| Crystal | Case | Functional | Remark | Log10 of the rate of crossing the barrier in s⁻¹ (from the gas at 1 Torr, per free site, 100 °C) | Log10 of the rate of crossing the barrier in s⁻¹ (from the gas at 1 Torr, per free site, 200 °C) | Log10 of the rate of crossing the barrier in s⁻¹ (from the gas at 1 Torr, per free site, 300 °C) | Log10 of the rate of crossing the barrier in s⁻¹ (from the gas at 1 Torr, per free site, 400 °C) | Log10 of the rate constant of crossing the barrier in s⁻¹ (from the adsorbed state, 100 °C) | Log10 of the rate constant of crossing the barrier in s⁻¹ (from the adsorbed state, 200 °C) |
|---|---|---|---|---|---|---|---|---|---|
| Si(100)-(2×1)-H with singly H-terminated dimer atoms | reaction Si-H* + AlMe3 → Si-AlMe2* + CH4 (ligand exchange on a hydrogen-ended surface), surface cell area 1.18 nm² | transition-state theory on ωB97M-V//r2SCAN+rVV10 with a CCSD(T) cluster correction | not checked against measurements | -9.9 | -7.8 | -6.4 | -5.4 | -4.0 | -0.5 |